Simulation summary

Tl<sub>2</sub>Na<sub>3</sub>Ag<sub>3</sub>Se<sub>4</sub> (Cm) by PBE -> mean distance from the Tl site to its 11 nearest neighbours 3.588 Å